Simulation summary

| Crystal | Space group | Case | Theory | Remark | Result |
|---|---|---|---|---|---|
| the gas-phase reaction Al(CH3CH(CH2)CH3)2(CH2CHCH2) → Al(CH3CH(CH2)CH3)(CH2CHCH2) + CH3CH(CH2)CH3 | - | - | a collision-limit estimate on ωB97M-V//PBE0-D3(BJ) with Lindemann falloff | not checked against measurements | upper-limit log10 k (k in s⁻¹) at 300 °C with 100 Pa of N2 as bath gas -9.0 |
| Si27C18O45H54 model of organosilicate glass (SiCOH) with a methyl-to-silicon ratio of 2:3 | - | reaction Si-CH3 + H2S → Si-SH + CH4 of one molecule with one Si-CH3 bond, at one 1.84 Å bond picked as typical, with the attacked Si bonded to 3 O and 1 C, and the leaving C to 3 H and 1 Si at angles of 111°, 111° and 111° to the bond, with the molecule beside it, before it reacts | r2SCAN+rVV10 | the glass is a bond-switching model | Bader charge on the attacked Si atom 3.16 e; net Bader charge on the departing C -0.77 e; AIM charge on the sulfur atom from the reactant molecule 0.10 e; atoms-in-molecules (AIM) net charge of the transferred hydrogen -0.04 e |
| reaction Ir(MeCp)(chd)(g) + 9/2 CH3CH2OH(g) → Ir(s) + 9/2 CH3CHO(g) + 6 C2H4(g) | - | chd: 1,3-cyclohexadiene | optB88-vdW//rev-vdW-DF2 | this method missed its lab check, putting depositions too far uphill | ZPE-uncorrected reaction energy (electronic energies only) 4.09 eV; Gibbs reaction energy at 200 °C, all gases at 1 bar each -0.85 eV; Gibbs reaction energy at 300 °C, all gases at 1 bar each -1.74 eV; Gibbs reaction energy at 400 °C, all gases at 1 bar each -2.61 eV |
| cubic titanium(III) nitride (TiN) | Fm-3m | free-standing (100) slab, 0.85 nm thick,, 4 atomic layers, 300 K, current along [001] | PBEsol on rescaled r2SCAN geometries | not checked against measurements | ballistic conductance per unit width at E − E_F = -0.2 eV 10.1 G₀/nm; ballistic conductance per unit width at E − E_F = -0.1 eV 10.5 G₀/nm; ballistic conductance per unit width at E − E_F = +0.1 eV 13.5 G₀/nm; ballistic conductance per unit width at E − E_F = +0.2 eV 14.2 G₀/nm |
| hexagonal titanium diboride (TiB2) | P6/mmm | point defect Co_{B} | r2SCAN | not checked against measurements; may not be converged with the cell's size | solution energy of Co relative to bulk Co and bulk B 3.89 eV |
| methylated amorphous SiO2 (a model of SiOCH), with 2.8 Si-CH3 and 1.4 OH per nm² | - | trimethylaluminium adsorbed, 1.45 nm² cell | HSE06-D3(BJ)//r2SCAN+rVV10 | not checked against measurements; one patch of a glass that a learned potential made; the slab may have a lower form | adsorption energy for molecular (undissociated) adsorption, negative if favorable -1.03 eV |
| cubic zirconium(III) nitride (ZrN) | Fm-3m | chlorine trapped by the zirconium vacancy, Cl next to 6 N and 4 Zr, including the vacancy's formation, Cl taken from Cl2 gas, removed Zr referred to the pure element | r2SCAN+rVV10 on rescaled r2SCAN geometries | not checked against measurements | solution energy without ZPE correction 5.44 eV; ΔE_sol (with r2SCAN ZPE correction) 5.47 eV |
| amorphous InGaZnO4 | - | O atom (bonded to 1 In and 3 Zn; 3.63 Å from the defect) at interstitial H (charge +1; as a hydroxyl; nearest metals Ga at 2.4 Å, In at 2.5 Å, In at 2.7 Å, In at 2.9 Å and In at 3.0 Å) | r2SCAN | not checked against measurements; a learned potential made the glass; without the cell's charged background, about 0.2 eV higher per unit of positive charge; with the core hole its sign may differ | initial-state oxygen 1s core-electron binding energy minus its mean value in the film without defects 0.13 eV; ΔE_B(O 1s, initial state) with respect to the same site in the defect-free cell 0.20 eV |
| pristine ruthenium (0001) substrate | - | surface Ru atom (bonded to 9 Ru, and to Cl and Hf of the adsorbate; level with the adsorbate-free surface's top heavy atom) beside reacted HfCp2Cl2 (split into C10H10ClHf (on Ru) and Cl (on Ru)), coverage 0.99 per nm² | r2SCAN ΔSCF on r2SCAN+rVV10 geometries | its lab check passed, but had no case like this; other products may be lower | Ru 3d5/2 core-electron binding energy (CEBE) from E_F on a scale anchored to one measured line 279.74 eV; ruthenium 3d5/2 core-electron binding energy shift (ΔCEBE) from the same level in the substrate -0.25 eV; Ru 3d5/2 XPS shift due to initial-state effects, measured from the substrate's own peak -0.20 eV; final-state (screening) contribution to the Ru 3d5/2 binding energy shift from the substrate line -0.05 eV |
| InSb | F-43m | slip by 1/2[1-10] on (110) | r2SCAN | - | Burgers vector magnitude of the slip 4.635 Å |
| Al on Hf's site in a stack of monoclinic HfO2(010) between TiN(001) electrodes with 3.7 more O per nm² | - | 10.8 Å from the electrode's outer plane at interface 2, in the monoclinic HfO2, at a site bonded to 7 O, 9.4×10¹³ per cm² | HSE06 | one site in one model | defect charge q for the Fermi level at that of the electrode -1 e; Bader electron transfer from the defect to the electrode -0.47; distance from the Al atom to its nearest bonded neighbour, O 1.85 Å; charge state of the Al atom by Bader charge partitioning 2.59 e |
| reaction CH3N* → CH3* + N* on Si-terminated ZrSi2(021) (axes c < a < b) | - | - | harmonic transition-state theory on RPBE//rev-vdW-DF2 | - | log10 of the forward rate constant in s⁻¹ at 200 °C -6.7; log10 of the forward rate constant in s⁻¹ at 300 °C -3.2; log10 of the forward rate constant in s⁻¹ at 400 °C -0.7; base-10 logarithm of the per-site reverse rate constant in s⁻¹ at 300 °C and unit coverages -8.8 |
| reaction Mo(N(CH3)2)4(g) + 8 N2O(g) → Mo(s) + 8 CO(g) + 12 H2(g) + 10 N2(g) | - | - | CCSD(T) with measured sublimation enthalpies | - | ΔH_r at 298 K -17.81 eV |
| stepped 4H-SiC(0001) surface with bilayer steps, H-terminated except at the reaction site | - | reaction H(g) + SiH2Cl* → SiH2* + HCl(g) (abstraction by a radical) at a surface C atom at a step's edge, a neighbouring C bears H, 2.62 nm² cell | rev-vdW-DF2//r2SCAN+rVV10 | not checked against measurements; other bonds change too | reaction energy after desorption of the gaseous product, relative to the separated reactants -0.34 eV |
| CH3 adlayer on the Sc/Si-terminated ScSi(010) surface (c < a < b) | - | 1.16 nm² cell | rev-vdW-DF2 | not checked against measurements; the surface itself rearranges | E_ads per adsorbate at 10.3 nm⁻² (average, negative = bound) -1.66 eV; E_ads per adsorbate at 11.2 nm⁻² (average, negative = bound) -1.53 eV |
| the reaction WH2* + H* → WH* + H2* on W(110) | - | - | RPBE//rev-vdW-DF2 | this method puts whole depositions too far uphill | reaction energy relative to isolated adsorbed species, without coadsorbate interactions 1.26 eV |
| an isolated pair of neutral Se and Pt atoms | - | lowest electronic state found | scalar-relativistic r2SCAN | - | energy separation of the two lowest-lying electronic configurations found at an internuclear distance of 0.35 Å 0.05 eV; energy separation of the two lowest-lying electronic configurations found at an internuclear distance of 1 Å 0.64 eV; energy separation of the two lowest-lying electronic configurations found at an internuclear distance of 1.1 Å 0.95 eV; energy separation of the two lowest-lying electronic configurations found at an internuclear distance of 1.2 Å 0.95 eV; energy separation of the two lowest-lying electronic configurations found at an internuclear distance of 1.3 Å 0.95 eV; energy separation of the two lowest-lying electronic configurations found at an internuclear distance of 1.4 Å 0.95 eV |
| Si2H6(ads) on bare monoclinic-phase HfO2(-111) | - | coverage 0.76 per nm², intact | RPBE-D3//r2SCAN+rVV10 | not checked against measurements; at best metastable, as a reacted form is lower in r2SCAN+rVV10 | E_ads (negative for stable adsorption) -0.61 eV |
| gaseous SiMe2(SH) | - | name: dimethyl(sulfanyl)silicon | ωB97X-D3(BJ) | - | centre-to-ligand Si–C distance 1.876 Å; Si-S internuclear distance 2.143 Å; θ(C–Si–C) 111 deg; narrowest C–Si–S angle 105 deg; maximum C-Si-S angle 111 deg |
| fluorinated α-Al2O3(0001) with 15.3 F/nm² | - | reaction AlH3* → Al vacancy + AlH3(g) at a top Al atom (originally bonded to 3 O and 3 F), 1.37 nm² cell | rev-vdW-DF2//r2SCAN+rVV10 | not checked against measurements | desorption energy of the etching product 3.11 eV |
| Zn-substituted m-phase ZrO2 (P21/c) with a Zn cation fraction of 6.25% and a compensating O-vacancy fraction of 3.12% | - | stress-free, one quasi-random Zr30Zn2O62 cell | r2SCAN+rVV10 | - | Q_Bader(Zn), mean 1.38 e; Q_Bader(Zr), mean 2.68 e; Q_Bader(O), mean -1.34 e |
| monoclinic ZrO2 | P21/c | Nb on Zr's site next to interstitial H, charge -1, C1 symmetry, local vibrational mode: the highest of 3, mainly a stretch of Nb-H | r2SCAN | - | harmonic frequency ω 1732 cm^-1; wavenumber ν̃ in the harmonic approximation for ²H on the defect's H site 1235 cm^-1 |
| H-terminated Si(001)-(2×1) except at the reaction site | - | reaction GeH4(g) → GeH3* + H* (dissociative adsorption; GeH3 goes to the Ge atom and H to the Si atom) at the two atoms of one dimer (bare Si and bare Ge), 2.36 nm² cell | transition-state theory on HSE06-D3(BJ)//r2SCAN+rVV10 | r2SCAN+rVV10 missed its lab check on barriers | common logarithm of the rate constant in s⁻¹ for the adsorbed reactant to cross the barrier at 800 °C 10.5; common logarithm of the rate constant in s⁻¹ for the adsorbed reactant to cross the barrier at 1000 °C 10.8 |
| amorphous oxide of In and Zn in the atomic ratio 5:1 | - | O atom (bonded to 3 In and 1 Zn at 2.05 to 2.28 Å), defect-free, quenched sample 2 | HSE06 on r2SCAN geometries | such values missed their lab check; a learned potential made the glass | NQCC C_Q for ¹⁷O 3.36 MHz |